Simulation summary

[r2SCAN with HSE06 band edges] InCa3P3 [Pnma], Li incorporated on the Ca sublattice (Li_Ca), Wyckoff 4c, x = 0.27, y = 0.25, z = 0.29, in the chemical potential limit that most favors the defect (remark: further charges may be stable): formation energy with the Fermi level at midgap = 0.46 eV
[r2SCAN+rVV10 with HSE06 band edges] Sr4SbAsO [I4mm], Te incorporated on the Sb sublattice (Te_Sb), under the most favorable growth conditions for the defect: formation energy with the Fermi level at midgap = -0.34 eV
[r2SCAN with HSE06 band edges] Ag2ZnIn2S5 [Cm], Sn on In's site, site 2a at 0.6 0 0.61, in the growth that favours it most (remark: further charges may be stable): formation energy with the Fermi level at midgap = 0.21 eV
[r2SCAN+rVV10 with HSE06 band edges] AgCuCdSnSe4 [I-4], Cd on Ag's site, in the growth that favours it most: formation energy with the Fermi level at midgap = 0.13 eV
[r2SCAN+rVV10 with HSE06 band edges] C12H6Li2O4 [P21/c], F on O's site, site 4e at 0.1 0.67 0.57, in equilibrium with the phases into which the crystal would decompose (remark: further charges may be stable): formation energy with the Fermi level at midgap = 2.29 eV
[r2SCAN+rVV10 with HSE06 band edges] ordered MgTe0.5Se0.5 [I-42d], Nd incorporated on the Mg sublattice (Nd_Mg), under the most favorable growth conditions for the defect (remark: further charges may be stable): formation energy with the Fermi level at midgap = 0.78 eV
[r2SCAN with HSE06 band edges] LaAg3P2S8 [C2/c], La vacancy, in the growth that favours it most: formation energy with the Fermi level at midgap = 0.52 eV
[r2SCAN+rVV10 with HSE06 band edges] MgCd3S4 [P-43m], Cd on S's site, in the growth that favours it most (remark: further charges may be stable): formation energy with the Fermi level at midgap = 1.95 eV
[r2SCAN with HSE06 band edges] Ti3O3N2 [Cmcm], O monovacancy (V_O), 8f site at (0, 0.04, 0.12), in equilibrium with the host's decomposition products (remark: further charges may be stable): formation energy with the Fermi level at midgap = 0.43 eV
[r2SCAN with HSE06 band edges] SnB4O7 [Pmn21], B monovacancy (V_B), Wyckoff site 4b, x = 0.25, y = 0.82, z = 0.91, growth conditions minimizing the defect formation energy (remark: further charges may be stable): formation energy with the Fermi level at midgap = 0.85 eV
[r2SCAN with HSE06 band edges] K2Cd(SeO3)2 [R-3m], In on Cd's site, in the growth that favours it most (remark: further charges may be stable): formation energy with the Fermi level at midgap = 0.40 eV
[r2SCAN with HSE06 band edges] PbB4O7 [Pmn21], Pb vacancy, in the growth that favours it most: formation energy with the Fermi level at midgap = -0.54 eV
[r2SCAN+rVV10 with HSE06 band edges] cubic K3Sb [Fm-3m], Sb monovacancy (V_Sb), under the most favorable growth conditions for the defect: formation energy with the Fermi level at midgap = 0.58 eV
[r2SCAN with HSE06 band edges] Y2Si2O7 [P21/m], Cl incorporated on the O sublattice (Cl_O), Wyckoff 4f, x = 0.33, y = 0.08, z = 0.59, most favourable chemical potentials for this defect (remark: further charges may be stable): formation energy with the Fermi level at midgap = 1.71 eV
[r2SCAN+rVV10 with HSE06 band edges] Cd2MgTe3 [Cc], Ni incorporated on the Mg sublattice (Ni_Mg), under the most favorable growth conditions for the defect: formation energy with the Fermi level at midgap = 0.81 eV
[r2SCAN with HSE06 band edges] BaMgC2O6 [R-3c], Mg on the Ba site (Mg_Ba), under the most favorable growth conditions for the defect (remark: further charges may be stable): formation energy with the Fermi level at midgap = 1.90 eV
[r2SCAN with HSE06 band edges] ordered BeTe0.75Se0.25 [P-4m2], Al incorporated on the Be sublattice (Al_Be), at (0, 0.5, 0.61), Wyckoff 2g, synthesis conditions most conducive to this defect (remark: further charges may be stable): formation energy with the Fermi level at midgap = 0.54 eV
[r2SCAN with HSE06 band edges] Ba2Ge [Pnma], Ga incorporated on the Ge sublattice (Ga_Ge), under the most favorable growth conditions for the defect: formation energy with the Fermi level at midgap = 0.28 eV
[r2SCAN with HSE06 band edges] SnPtSe [Pca21], O incorporated on the Se sublattice (O_Se), under the most favorable growth conditions for the defect: formation energy with the Fermi level at midgap = 2.03 eV
[r2SCAN+rVV10 with HSE06 band edges] ordered ZnTe0.5Se0.5 [P3m1], Se monovacancy (V_Se), under the most favorable growth conditions for the defect: formation energy with the Fermi level at midgap = 2.10 eV
[r2SCAN with HSE06 band edges] CuMgP [Pnma], interstitial H atom (H_i), under the most favorable growth conditions for the defect: formation energy with the Fermi level at midgap = 1.95 eV
[r2SCAN+rVV10 with HSE06 band edges] SbAsTeSe2 [R3m], F incorporated on the Se sublattice (F_Se), under growth conditions most conducive to the defect, on the 3a site at (0, 0, 0.39): formation energy with the Fermi level at midgap = 0.82 eV
[r2SCAN+rVV10 with HSE06 band edges] AlSr3As3 [Cmce], Si incorporated on the Al sublattice (Si_Al), under the most favorable growth conditions for the defect (remark: further charges may be stable): formation energy with the Fermi level at midgap = 0.42 eV
[r2SCAN with HSE06 band edges] alpha-quartz SiO2 [P3221], interstitial Li, in the growth that favours it most (remark: further charges may be stable): formation energy with the Fermi level at midgap = -0.39 eV